Simulation summary

ordered W0.5Mo0.5O3 [P4mm, tetragonal]
functional: r²SCAN
remark: without LO-TO splitting
top zone-centre optical mode: 1029 cm⁻¹

VHI [P63/mmc, hexagonal]
functional: MACE-MPA-0 (machine-learned potential)
remark: without LO-TO splitting
top zone-centre optical mode: 1986 cm⁻¹